First-principles data

Calculations on PdYSi2 (R-3m) (using the YPdGe2 cell parameters) with DFT (r2SCAN) yield a (ρλ)_ab of 15.18 10⁻¹⁶ Ω m² and an out-of-plane (c-axis) ρλ product of 16.66 10⁻¹⁶ Ω m².

Calculations on Au3YB2 (P6/mmm) with DFT (PBEsol) yield a (ρλ)_ab of 11.93 10⁻¹⁶ Ω m², an out-of-plane (c-axis) ρλ product of 7.102 10⁻¹⁶ Ω m², a Hill-averaged Poisson ratio of 0.357, an aggregate compressional wave velocity V_P of 4.282 km/s, an aggregate shear-wave velocity V_S of 2.020 km/s and a θ_D^el of 273.5 K.

Calculations on Cd2BaSb (P4mm) with AM05 yield a (ρλ)_ab of 26.96 10⁻¹⁶ Ω m² and an out-of-plane (c-axis) ρλ product of 29.34 10⁻¹⁶ Ω m².

Calculations on Zr4GaSi (I422) with DFT (PBEsol) yield a (ρλ)_ab of 14.60 10⁻¹⁶ Ω m², an out-of-plane (c-axis) ρλ product of 10.24 10⁻¹⁶ Ω m², a Hill-averaged Poisson ratio of 0.249, an aggregate compressional wave velocity V_P of 5.809 km/s, an aggregate shear-wave velocity V_S of 3.360 km/s and a θ_D^el of 414.1 K.

With DFT (r2SCAN), we obtain for CuAg (I41/amd) a (ρλ)_ab of 7.673 10⁻¹⁶ Ω m² and an out-of-plane (c-axis) ρλ product of 7.596 10⁻¹⁶ Ω m².

Calculations on Al5Mo (P-62m) with DFT (PBEsol) yield a (ρλ)_ab of 16.21 10⁻¹⁶ Ω m², an out-of-plane (c-axis) ρλ product of 9.145 10⁻¹⁶ Ω m², a Hill-averaged Poisson ratio of 0.311, an aggregate compressional wave velocity V_P of 6.747 km/s, an aggregate shear-wave velocity V_S of 3.535 km/s and a θ_D^el of 474.1 K.

Calculations on TiCu2Si (P4/mmm) with DFT (r2SCAN) yield a (ρλ)_ab of 11.23 10⁻¹⁶ Ω m² and an out-of-plane (c-axis) ρλ product of 10.06 10⁻¹⁶ Ω m².

Calculations on InCu2Pd (P4/mmm) with DFT (r2SCAN) yield a (ρλ)_ab of 8.684 10⁻¹⁶ Ω m² and an out-of-plane (c-axis) ρλ product of 9.079 10⁻¹⁶ Ω m².